Calculations on rhombohedral ZnSnB₂O₆ (R3̄) with the study of doping limits (r2SCAN, against HSE06's band edges) yield a depth of the n-type pinning level below the bottom of the conduction band of 0.66 eV and a p-type doping limit above the VBM of 1.91 eV.
With the study of doping limits (r2SCAN, against HSE06's band edges), we obtain for tetragonal Zn₄CdO₅ (I4̄m2) a depth of the n-type pinning level below the bottom of the conduction band of -1.688 eV and a p-type doping limit above the VBM of 0.12 eV.